Simulation summary

Q: What does HSE06 (partly with r2SCAN force constants) + T-matrix and Boltzmann transport give for Cd on Al's site in alpha-Al2O3 (R-3c) (charge -1, no free-carrier scattering, 1e20 defects/cm³) (remark: the same calculation in r2SCAN missed its lab check on dopants that give free carriers; the defect's scattering is probably a little low; may not be converged in the phonon mesh)?
A: The κL (⊥ c, 300 K) is 26.4 W/(m K) and the phonon thermal conductivity parallel to the c-axis at T = 300 K is 27.5 W/(m K).

Q: What does HSE06 on r2SCAN+rVV10 geometries give for a 3-layer stack of BN in Ab Bc Ca stacking (sites lettered from the bottom, anions in capitals) (remark: not checked against measurements)?
A: The VB edge position at K relative to E_vac on the upper side is -6.398 eV, the layer-resolved VBM weight (layer 1, numbered bottom to top) is 100 %, the layer-resolved VBM weight (layer 2, numbered bottom to top) is 0.00 %, the layer-resolved VBM weight (layer 3, numbered bottom to top) is 0.00 %, the CBM at M vs. vacuum (top surface) is -0.810 eV and the projected weight of the lowest-energy conduction band state on layer 1 from the bottom is 16 %.

Q: What does transition-state theory on rev-vdW-DF2//r2SCAN+rVV10 give for the reaction N-H* + HfCp(NMe2)3 → N-Hf(C5H5)(NMe2)2* + HNMe2 (HfCp(NMe2)3 = (cyclopentadienyl)tris(dimethylamido)hafnium) at a full inhibitor layer of CF3COOH (bound by CF3COOH + NH2* → C2O2F3* + NH3; 3.4 per nm²), less one molecule per cell, on a-Si₃N₄ with 4.3 NH₂/nm² and 4.3 NH/nm² (1.16 nm² cell, gas at 10 Pa) (remark: not checked against measurements; an unconfirmed saddle; its edge-sharing tetrahedra may be unusually reactive; one patch of a glass that a learned potential made; the slab has a lower form; with estimated vibrations)?
A: The log10 of net reaction events per site per second at 150 °C, disregarding competing reactions is -17.3, the log10 of net reaction events per site per second at 250 °C, disregarding competing reactions is -15.2 and the log10 of net reaction events per site per second at 350 °C, disregarding competing reactions is -13.8.

Task: estimate the r2SCAN-D4//ωB97X-D3(BJ) result for the gas-phase DEA channel TiF₃(NH₂) + e⁻ → TiF₃⁻ + NH₂ (remark: not checked against measurements).
Answer: reaction threshold energy from thermochemistry at 0 K 2.80 eV

Q: What does r2SCAN+rVV10 with HSE06 band edges give for a C interstitial in hexagonal CdSe (with the pure elements as reservoirs) (remark: a lower state may be missing; not checked against measurements)?
A: The formation energy (EF = Eg/2) is 5.08 eV and the stable charge state q at midgap EF is 1 e.

Task: estimate the HSE06 result for monoclinic (P21/c) HfO2 with Pb on 9.38% of the cation sites and compensating vacancies on 4.69% of the O sites (stress-free, one quasi-random Hf29Pb3O61 cell) (remark: not checked against measurements).
Answer: mean optical dielectric constant 4.46

Task: estimate the PBEsol ΔSCF on r2SCAN geometries result for a Ga vacancy complexed with an O vacancy in InGaZnO₄ (P2/m) (Ga and Zn ordered in rows, charge -1, on the O site with 2 Ga at 1.88 to 2.15 Å and 2 Zn at 1.97 Å, atom: O with 1 Ga at 1.79 Å and 2 Zn at 1.88 to 2.02 Å, 2.2 Å from the defect) (remark: such values missed their lab check).
Answer: O 1s core-level shift relative to the same site in the perfect crystal -1.55 eV and ΔEB(O 1s) relative to the perfect-crystal O site average -1.28 eV

Task: estimate the RPBE//rev-vdW-DF2 result for MoH* + H* → Mo* + H₂* on Mo(111) (remark: this method puts whole depositions too far uphill).
Answer: reaction energy for separately adsorbed reactants and products 0.98 eV

Task: estimate the LAK + defect scattering theory result for Cl on Al's site in Al8Mo3 (C2/m) (the 4i Al site whose nearest neighbor is Mo at 2.55 Å, cell with β = 101°) (remark: not checked against measurements; only the initial slope, as a whole at.% may add far less; may not be converged with the cell's size).
Answer: direction-averaged residual resistivity per atomic percent in the dilute limit 343 μΩ cm per at.%

Q: What does r2SCAN+rVV10 on rescaled rev-vdW-DF2 geometries give for subsurface F interstitial at the Si-terminated CoSi₂(111) surface (the most weakly bound atom of an adsorbed layer of 4.0 F atoms/nm² (2 per cell), with the others left on the surface, most stable site up to 2.58 Å deep) (remark: the same calculation in rev-vdW-DF2 missed its lab check on pure metals; the thin clean slab is slightly more stable with its upper planes slid; metastable, as a structure with a displaced host atom lies lower)?
A: The energy difference ΔE with respect to F at the surface adsorption site is 3.69 eV.

Q: What does r2SCAN give for the Si-F pair (Si on Cu's site and F on Cu's site) in Cu (Fm-3m) (108-site supercell, 4.34 Å apart, on lattice sites 4.37 Å apart, sharing 1 host neighbour) (remark: this method missed its lab check on indium's pairs in Cu and Ag)?
A: The pair binding energy (positive when binding is favorable) is -0.010 eV.

Task: estimate the DD-RSH-CAM result for Ge on Zr's site in Pb2ZrTiO6 (R3m) (remark: this charge state isn't settled).
Answer: nearest-neighbor Ge-O distance (charge state -2) 1.88 angstrom and magnitude of the Ge displacement from its lattice site for defect charge -2 0.37 angstrom

Task: estimate the r2SCAN result for a Zn atom (bonded to 4 O at 1.95 to 2.03 Å) in amorphous In-Ga-Zn oxide (In:Ga:Zn = 2:1:1) (defect-free, quenched sample 4) (remark: such values missed their lab check; a learned potential made the glass).
Answer: ⁶⁷Zn C_Q -19.2 MHz and EFG asymmetry parameter η 0.71

Q: What does PBEsol ΔSCF on r2SCAN+rVV10 geometries give for a surface Ti atom (bonded to 5 N, and to Cl of the adsorbate; level with the adsorbate-free surface's top heavy atom; one of 2 alike) beside the adsorbed product of the step MoO2Cl2 → MoO2Cl* + Cl* on clean TiN(100) surface (coverage 0.86 per nm²) (remark: its lab check passed, but had no case like this; its calibration, in a metal, may not carry over; the product may have lower forms)?
A: The BE(Ti 2p3/2) relative to the Fermi edge with single-line experimental calibration is 455.00 eV.

Q: What does harmonic transition-state theory on r2SCAN+rVV10//rev-vdW-DF2 give for the reaction CH3C(C)NCCHN* → CH3C(C)NC* + HCN* on Al/Co-terminated CoAl(110) (remark: the same calculation in rev-vdW-DF2 missed its lab check on barriers; the energy of spin polarization is rev-vdW-DF2's; the program warned about an electronic state; the slab's lower magnetic state isn't used)?
A: The log10 of the reverse rate constant in s⁻¹ at 300 °C, per site at unit coverages is -3.8.

Q: What does HSE06 give for wurtzite AlN with B on 25% of the cation sites, with the dopants filling adjacent basal planes in turn (stress-free, Al36B12N48 cell) (remark: the same calculation in r2SCAN+rVV10 missed its lab check)?
A: The k_t² is 5.7 %.

Q: What does PBEsol ΔSCF on r2SCAN+rVV10 geometries give for a Si atom (in C4H12NOSi; bonded to H, O and N, and to O of the surface) of the adsorbed product of the step O-SiH2(NEt2)* + N2O → O-SiH(NEt2)(OH)* + N2 (earlier: SiH2(NEt2)2 binds at O-H and loses NEt2 as HNEt2) on α-cristobalite SiO₂(101) slab with single (Q3) silanols at a coverage of 4.9 nm⁻² (coverage 0.61 per nm²) (remark: its lab check passed, but had no case like this; the product may have lower forms)?
A: The Si 2p3/2 core-level binding energy (CLBE, from the surface's pre-adsorption vacuum level, aligned to one measured peak) is 107.42 eV and the Si 2p3/2 core-level shift with respect to the substrate line is -0.98 eV.

Task: estimate the CCSD(T)//ωB97X-D3(BJ) result for the gas-phase dissociative ionization e⁻ + SiMe(OMe)3 → SiMe(OMe)2 + OCH3⁺ (rearranged) + 2 e⁻ (remark: not checked against measurements).
Answer: reaction threshold energy from thermochemistry at 0 K 12.49 eV

Task: estimate the CCSD(T)//ωB97X-D3(BJ) result for the vapor-phase elimination of atomic O from WOCl₄ to give WCl₄ (remark: not checked against measurements; some of this molecule's thresholds have a large triples correction).
Answer: bond dissociation energy (BDE) at 0 K 6.19 eV

Task: estimate the r2SCAN result for a Ga atom (bonded to 4 O; 2.64 Å from the defect) at an O vacancy (charge +2; the missing O was bonded to 1 Ga and 2 Zn; nearest metals Zn at 1.9 Å, Zn at 2.1 Å, Ga at 2.6 Å, Ga at 3.1 Å and Zn at 3.2 Å) in amorphous InGaZnO_x (In/Ga/Zn molar ratio 1/1/2) (remark: such values missed their lab check; a learned potential made the glass).
Answer: ⁷¹Ga quadrupolar coupling constant C_Q 19.6 MHz and EFG asymmetry parameter η 0.49

Q: What does transition-state theory on r2SCAN+rVV10 give for the reaction [C4H9S]* + MoO2Cl2 → Cl* + [C4H9S]MoO2Cl at a full inhibitor layer of butanethiol (bound by BuSH + OH* → C4H9S* + H2O; 3.0 per nm²), less one molecule per cell, on hydroxylated ZrO₂(1̄11) in the monoclinic phase, with 4.5 bridging OH/nm² (1.33 nm² cell, gas at 10 Pa) (remark: not checked against measurements; no saddle was found; the products lie above the transition state; with estimated vibrations)?
A: The log10 of the reaction probability per impingement at T = 400 °C is 0.0.

Task: estimate the HSE06 result for interstitial Cu in cristobalite-like GeSe2 (I-42d) (remark: this charge state isn't settled).
Answer: nearest-neighbor Cu-Se distance (charge state +1) 2.46 angstrom and nearest-neighbor Cu-Se distance (charge state -1) 2.35 angstrom

Task: estimate the ωB97M-V//ωB97X-D3(BJ) result for the gas-phase ligand exchange GeCl4 + SiH2Cl2 → GeHCl3 + SiHCl3 (remark: not checked against measurements).
Answer: 298 K reaction enthalpy -35.9 kJ/mol, ΔrG(100 °C, 1 bar) -39.2 kJ/mol, ΔrG(200 °C, 1 bar) -40.2 kJ/mol, ΔrG(300 °C, 1 bar) -41.2 kJ/mol and ΔrG(400 °C, 1 bar) -42.3 kJ/mol

Q: What does CCSD(T)//ωB97X-D3(BJ) give for the gas-phase protolysis NbCl5 + HN(CH3)2 → Nb(N(CH3)2)Cl4 + HCl (remark: the same calculation in ωB97M-V missed its lab check on activation energies; its basis overbinds saddles with such heavy atoms, so the barrier is probably too low)?
A: The enthalpy of activation at 298 K (singlet pathway, from separated reactants) is 25.7 kJ/mol.